{"formula": "F-terminated Si(111) with one F per top-layer Si atom", "case": "etch step (*Si)3Si• + BCl3(g) → (*Si)3SiCl + BCl2(g) (the dangling bond taking Cl from BCl3), lateral cell area of 1.15 nm²", "xc": "transition-state theory on RPBE//r2SCAN+rVV10", "remark": "r2SCAN+rVV10 missed its lab check on barriers; semilocal DFT tends to lower or remove radicals' barriers; the products lie above the transition state", "log10 of the rate of crossing the barrier in s⁻¹ (from the gas at 1 Torr, per free site, 25 °C)": -18.8, "log10 of the rate of crossing the barrier in s⁻¹ (from the gas at 1 Torr, per free site, 250 °C)": -9.7, "log10 of the rate of crossing the barrier in s⁻¹ (from the gas at 1 Torr, per free site, 600 °C)": -4.6}
{"formula": "(2×1)-reconstructed Si0.5Ge0.5(100) surface with each dimer atom capped by a single hydrogen atom", "case": "reaction Si-H* + ZrCl4 → Si-ZrCl3* + HCl (ligand exchange on a hydrogen-ended surface), 1.22 nm² slab cell", "xc": "transition-state theory on ωB97M-V//r2SCAN+rVV10", "remark": "not checked against measurements; one random arrangement of the alloy; the products lie above the transition state", "log10 of the rate of crossing the barrier in s⁻¹ (from the gas at 1 Torr, per free site, 100 °C)": -14.3, "log10 of the rate of crossing the barrier in s⁻¹ (from the gas at 1 Torr, per free site, 200 °C)": -10.8, "log10 of the rate of crossing the barrier in s⁻¹ (from the gas at 1 Torr, per free site, 300 °C)": -8.5, "log10 of the rate of crossing the barrier in s⁻¹ (from the gas at 1 Torr, per free site, 400 °C)": -6.9, "log10 of the rate constant of crossing the barrier in s⁻¹ (from the adsorbed state, 100 °C)": -10.5, "log10 of the rate constant of crossing the barrier in s⁻¹ (from the adsorbed state, 200 °C)": -5.5}
{"formula": "non-crystalline SiO2 with 4.1 surface OH per nm²", "case": "reaction O-H* + SiHCl3 → O-SiHCl2* + HCl (first ligand exchange), 1.45 nm² slab cell", "xc": "transition-state theory on RPBE//r2SCAN+rVV10", "remark": "r2SCAN+rVV10 missed its lab check on barriers; one patch of a glass that a learned potential made", "log10 of the rate of crossing the barrier in s⁻¹ (from the gas at 1 Torr, per free site, 100 °C)": -16.4, "log10 of the rate of crossing the barrier in s⁻¹ (from the gas at 1 Torr, per free site, 200 °C)": -12.9, "log10 of the rate of crossing the barrier in s⁻¹ (from the gas at 1 Torr, per free site, 300 °C)": -10.6, "log10 of the rate of crossing the barrier in s⁻¹ (from the gas at 1 Torr, per free site, 400 °C)": -8.9}